Q: What does HSE give for Ti3Co2In3 (P-62m)?
A: The calculated band-gap energy is 0.0 eV.

Q: What does HSE give for ZnZr3 (P6_3/mmc, no. 194) (using the MgZr3 cell parameters)?
A: The calculated band-gap energy is 0.0 eV.

Task: estimate the HSE result for AuBa2CuO4 (P4/mmm, no. 123) (-3% isotropic strain within the (100) plane) (remark: doubtful: the cells may be in different spin or electronic states, so their differences needn't come from the stated change).
Answer: maximum spin magnetic moment on a single atom 0.151 μB and E(ε) − E(0) 24.49 meV/atom

Q: What does HLE17 give for Hg4Mg2Se3Te3 (P1, no. 1)?
A: The CBM effective mass is 0.09 m₀.

Task: estimate the r²SCAN result for Mg4ZnCdSe6 (C2/m) (remark: doubtful).
Answer: CBM effective mass 0.28 m₀

Task: estimate the GGA-PBEsol result for V4NiPd (Cmmm).
Answer: B_0 214 GPa

Q: What does MACE-MPA-0+D3(BJ) (machine-learned potential) give for Nb2W2O11 (R-3m)?
A: The average volume per atom is 16 Å³ per atom.

Task: estimate the r²SCAN result for Rh3YZr2 (P4/mmm, no. 123) (remark: without LO-TO splitting).
Answer: maximum zone-center phonon frequency (no LO-TO splitting) 207 cm^-1

In the lab, ZnS (F-43m) shows a static permittivity of 8.37 (cubic, single crystal, 298 K).
Q: What does r2SCAN+D3(BJ)-ATM give for zinc-blende ZnS (F-43m, no. 216)?
A: The low-frequency dielectric constant is 8.

Q: What does r²SCAN give for Hf3PbO8 (Immm) (-3% biaxial strain in the (001) plane, other dimensions held)?
A: The low-frequency dielectric constant is 22.

Task: estimate the OFR2 result for LuOY3 (Pm-3m, no. 221).
Answer: mean density of states in a window of roughly ±0.4 eV centred on E_F 1.119 states/eV per atom

Q: What does r²SCAN give for ordered AlP0.8Sb0.2 (Cm, no. 8)?
A: The formation energy from the elements is -0.6 eV per atom.

Task: estimate the r²SCAN result for BiSeZr (C2/m, no. 12).
Answer: unit-cell parameter a 7.028 Å, lattice parameter b 13.26 Å, unit-cell parameter c 3.862 Å, density 8.368 g cm⁻³, average nearest-neighbor distance ⟨d_NN⟩ 2.777 Å and mean interatomic distance between bismuth and its 6 nearest neighbouring atoms 3.049 Å

Q: What does DD-RSH-CAM give for MgZn3S3Se (P3m1) (on the lattice of CdZn3S3Se)?
A: The calculated band-gap energy is 3.4 eV.

Task: estimate the mTASK result for ordered Sn0.25Si0.75O2 (C2/m, no. 12).
Answer: calculated min. direct gap 5.539 eV

Task: estimate the GGA-PBEsol result for Ba2Br5ClSr (Cm, no. 8).
Answer: Θ_D (elastic) 162.0 K

Q: What does DFT-LDA give for FeTi3 (Immm, no. 71) (remark: without LO-TO splitting)?
A: The maximum zone-center phonon frequency (no LO-TO splitting) is 310 cm^-1.

Task: estimate the PET-OMAD-S (machine-learned potential) result for AlAs5GaIn3 (Imm2, no. 44).
Answer: VRH shear modulus G 28.48 GPa, VRH-averaged elastic modulus E 73.39 GPa, Hill-averaged Poisson ratio 0.288, calculated Vickers hardness (empirical relation) 4.300 GPa, longitudinal sound speed in the polycrystalline material 4.285 km s⁻¹ and v_t (polycrystal) 2.337 km s⁻¹

Task: estimate the r²SCAN result for CPbSi4 (Imm2, no. 44).
Answer: mean density of states in a window of roughly ±0.2 eV centred on E_F 0.253 states/eV per atom

Q: What does GGA-PBEsol give for AlGe2LaRu2 (P4mm, no. 99)?
A: The mean density of states in a window of roughly ±0.2 eV centred on E_F is 0.622 states/eV per atom, the Drude ħω_p (rms average over x, y and z) is 3.122 eV, the intraband plasma energy for polarisation parallel to the basal plane is 2.761 eV, the ω_p ∥ c is 3.740 eV, the direction-averaged ρλ is 16.60 10⁻¹⁶ Ω m² and the resistivity–mean free path product in the basal plane is 20.58 10⁻¹⁶ Ω m².

Task: estimate the rVV10 result for As3S6Sc (R3m, no. 160).
Answer: min. optical phonon freq. at Γ (imag. as negative) -37.87 cm^-1

Task: estimate the r2SCAN+SOC result for Ca3Ga2Pb6Sr (R3m, no. 160).
Answer: average volume per atom 30 Å³ per atom

Q: What does BEEF-vdW give for Ag2CoCuN2Pb4 (I4/mmm, no. 139)?
A: The average volume per atom is 21 Å³ per atom.

Q: What does AM05 give for CdPb2Se4Sn (R-3m, no. 166)?
A: The calculated min. direct gap is 0.310 eV.